DFT results

We ran DFT (r2SCAN) on an O atom (bonded to 1 In, 1 Ga and 2 Zn; 2.79 Å from the defect) at an O vacancy (charge 0; the missing O was bonded to 2 In and 2 Ga; nearest metals In at 1.6 Å, Ga at 2.0 Å, Ga at 2.4 Å, In at 2.6 Å and Zn at 2.9 Å) in InGaZnO4 in the amorphous state (remark: such values missed their lab check; a learned potential made the glass) and found that its quadrupole coupling C_Q of ¹⁷O is -2.27 MHz and its field-gradient asymmetry η is 0.73.